Within r2SCAN+D4, C<sub>11</sub>H<sub>17</sub>NS<sub>3</sub> (P1, no. 1) is found to have an atomic volume of 9.9 Å3/atom.

LuAlH<sub>6</sub> (R-3m, no. 166) (pressure: 2 GPa) was studied in r2SCAN, where its electron effective mass m* equals 0.29 m0.

Within rev-vdW-DF2, HfTi<sub>4</sub>S<sub>10</sub> (P-3m1, no. 164) ((0001) biaxial strain, ε<sub>∥</sub> = +3%, ε<sub>⊥</sub> = 0) is found to have an E<sub>strain</sub> of 17.20 meV per atom and an average in-plane stress (σ<sub>xx</sub> + σ<sub>yy</sub>)/2 (tensile > 0) of 4.556 GPa.

Ca<sub>3</sub>PbSe<sub>4</sub> (P4/mmm, no. 123) was studied in PBEsol (remark: without LO-TO splitting), where its ω<sub>max</sub>(Γ) equals 202 cm⁻¹.

Within PBEsol, W5MoN6 (P3m1) (+1% biaxial strain in the (0001) plane) is found to have an atomic volume of 11.7 Å3/atom.

Within rVV10, C<sub>7</sub>H<sub>11</sub>NO<sub>4</sub> (P2<sub>1</sub>, no. 4) (pressure: 1 GPa) is found to have a lowest zone-center optical phonon frequency (negative if imaginary) of 39.11 cm⁻¹.

Pb<sub>4</sub>CdTe<sub>5</sub> (I4/mmm, no. 139) was studied in WC, where its computed minimum direct band gap equals 0.837 eV.

Ir2Ag3 (R-3m) was studied in SevenNet-l3i5 (machine-learned potential), where its polycrystalline shear modulus in the Voigt-Reuss-Hill approximation equals 38.31 GPa, its VRH-averaged elastic modulus E equals 106.1 GPa, its elastic stiffness coefficient c<sub>11</sub> equals 288.0 GPa, its elastic stiffness coefficient c<sub>12</sub> equals 153.7 GPa, its elastic stiffness coefficient c<sub>13</sub> equals 99.60 GPa and its elastic stiffness coefficient c<sub>33</sub> equals 168.9 GPa.

Within r2SCAN, Bi<sub>3</sub>SbS<sub>2</sub>Te<sub>4</sub> (R3m, no. 160) is found to have a computed minimum direct band gap of 0.827 eV.

YFeB (P4/nmm, no. 129) (ε<sub>biax</sub> = +3% in the (001) plane) was studied in PBEsol (remark: doubtful), where its minimum first-shell coordination distance d<sub>min</sub> of Y equals 2.813 Å and its largest Y–ligand distance in the first coordination shell equals 2.869 Å.

Within LDA, PbBi<sub>4</sub>S<sub>7</sub> (Cm, no. 8) is found to have a computed band gap E<sub>g</sub> of 0.72 eV.

Within PBEsol, AuAg<sub>2</sub> (Immm, no. 71) is found to have an incompressibility of 137 GPa.

Within HSE06, La3Cu2Sn4 (C2/m) (+2% biaxial strain in the (100) plane, other dimensions held) is found to have a computed band gap E<sub>g</sub> of 0.00 eV.

Within HSE06, Y<sub>2</sub>Pt<sub>2</sub>In (P4/mbm, no. 127) ((001) biaxial strain, ε<sub>∥</sub> = +3%, ε<sub>⊥</sub> = 0) (remark: doubtful) is found to have an average DOS within approximately ±0.2 eV of the Fermi level of 0.400 states/eV per atom.

Within EAM (force field), Au<sub>3</sub>Pd<sub>7</sub> (C2/m, no. 12) (remark: without LO-TO splitting) is found to have an ω<sub>max</sub>(Γ) of 186 cm⁻¹.

GdNiGe (P6<sub>3</sub>/mmc, no. 194) was studied in PET-OMat-S (machine-learned potential) (remark: doubtful: it relaxed to a cell whose proportions differ from the given one's by over 8%; without LO-TO splitting), where its ω<sub>max</sub>(Γ) equals 235 cm⁻¹.

Li<sub>2</sub>BeSiTe<sub>4</sub> (Ama2, no. 40) was studied in r2SCAN (remark: doubtful: it relaxed to a cell whose proportions differ from the given one's by over 8%), where its formation enthalpy equals -0.48 eV atom⁻¹.

Rb<sub>2</sub>CuAgHfTe<sub>4</sub> (C222, no. 21) (pressure: 3 GPa) was studied in SCAN0, where its computed minimum direct band gap equals 3.081 eV.

In the lab, HfO2 (phase not stated) shows a formation enthalpy of -1140 kJ/mol, or -3.93 eV/atom (293 K). hafnia (Pca2<sub>1</sub>, no. 29) was studied in r2SCAN, where its formation enthalpy equals -3.91 eV atom⁻¹.

Within r2SCAN, K<sub>2</sub>FeSe<sub>2</sub> (Ibam, no. 72) is found to have a polycrystalline shear modulus in the Voigt-Reuss-Hill approximation of 11.27 GPa, a VRH-averaged elastic modulus E of 29.47 GPa, a largest atomic spin magnetic moment of 3.428 Bohr magnetons, a Poisson's ratio (Hill) of 0.307, an aggregate compressional wave velocity V<sub>P</sub> of 3.478 km s⁻¹ and a transverse sound velocity v<sub>t</sub> of the polycrystalline aggregate of 1.835 km s⁻¹.

NaBrF<sub>2</sub> (R-3m, no. 166) (ε<sub>biax</sub> = -2.4% in the (0001) plane) was studied in WC, where its atomic volume equals 18.2 Å3/atom.

Ti<sub>3</sub>Co<sub>5</sub> (Cmmm, no. 65) was studied in MEAM (force field) (remark: without LO-TO splitting), where its ω<sub>max</sub>(Γ) equals 320 cm⁻¹.

Within SOGGA, LaLi<sub>3</sub>Al<sub>2</sub> (P6/mmm, no. 191) (uniaxial strain ε = +1% along [11-20]) (remark: doubtful: the cells may differ in a second way, such as a distortion that only some of them made, so their differences needn't come from the stated change) is found to have an average DOS within approximately ±0.2 eV of the Fermi level of 0.702 states/eV per atom.

Pt<sub>5</sub>Sn<sub>2</sub> (P4/mmm, no. 123) was studied in WC, where its average DOS within approximately ±0.2 eV of the Fermi level equals 0.200 states/eV per atom.

Within PBEsol, H<sub>4</sub>SnNI<sub>3</sub> (R3, no. 146) is found to have a computed band gap E<sub>g</sub> of 0.72 eV.

Hf<sub>3</sub>CrN<sub>4</sub> (R-3m, no. 166) was studied in SevenNet-0 (machine-learned potential), where its elastic stiffness coefficient c<sub>44</sub> equals 87.86 GPa, its Poisson's ratio (Hill) equals 0.352, its aggregate compressional wave velocity V<sub>P</sub> equals 5.254 km s⁻¹, its transverse sound velocity v<sub>t</sub> of the polycrystalline aggregate equals 2.510 km s⁻¹ and its θ<sub>D</sub> from elastic constants equals 379.2 K.

BaPtAl2 (Cmcm) was studied in PET-OMat-S (machine-learned potential), where its formation enthalpy equals -0.76 eV atom⁻¹.

As measured, unstrained ZnSnSb2 (chalcopyrite, I-42d) has a band gap of 0.4 eV. Within HSE06, ZnSnSb2 (I-42d) (-1.5% uniaxial strain along [100]) is found to have a computed band gap E<sub>g</sub> of 0.45 eV.

Gd<sub>4</sub>BiSbO<sub>4</sub> (P4/mmm, no. 123) was studied in r2SCAN, where its transverse sound velocity v<sub>t</sub> of the polycrystalline aggregate equals 2.049 km s⁻¹ and its θ<sub>D</sub> from elastic constants equals 248.6 K.

Nb<sub>3</sub>MoN<sub>2</sub> (P3m1, no. 156) was studied in PET-MAD-S 1.6 (machine-learned potential) (remark: without LO-TO splitting), where its ω<sub>max</sub>(Γ) equals 513 cm⁻¹.

YZnAl (P6<sub>3</sub>/mmc, no. 194) (ε<sub>biax</sub> = -1.2% in the (0001) plane) was studied in vdW-DF-cx (remark: doubtful: the average over energy may be far from the value at the Fermi level itself, and can even change the other way), where its average DOS within approximately ±0.2 eV of the Fermi level equals 0.572 states/eV per atom.

BaCaSb (P4/nmm, no. 129) was studied in PBEsol, where its incompressibility equals 30 GPa.